MoWN₄ in No. 25 was studied in r2SCAN, where its static dielectric constant κ equals 14.1.